DFT results

Within r²SCAN, trigonal Co$_{3}$Pt$_{2}$Ni (No. 156) is found to have a net magnetization of 1.23 μB per atom.

rhombohedral RbPrSe$_{2}$ (No. 166) ((10$\bar{1}$0) biaxial strain, ε = +0.8%) was studied in HSE06, where its net magnetization equals 0.50 μB per atom.

Within PBEsol, tetragonal Mn$_{3}$Fe$_{3}$Co$_{2}$Pt$_{2}$ (No. 99) is found to have a net magnetization of 1.90 μB per atom.

Ni3Pt4Cu (P4/mmm) (at 2.5 GPa) was studied in r²SCAN, where its net magnetization equals 0.52 μB per atom.

trigonal V$_{3}$Se$_{2}$Te$_{4}$ (No. 156) was studied in MS0, where its net magnetization equals 0.34 μB per atom.

Within PBEsol, orthorhombic HfTi$_{2}$VO$_{8}$ (No. 21) ((100) biaxial strain, ε = -0.8%) is found to have a net magnetization of 0.08 μB per atom.

Within rSCAN, tetragonal Sr$_{3}$TiFe$_{2}$O$_{9}$ (No. 123) is found to have a net magnetization of 0.53 μB per atom.

orthorhombic CuFeCoSnGe (No. 51) (AFM ↑↓↑↓) was studied in HSE06, where its net magnetization equals 0.03 μB per atom.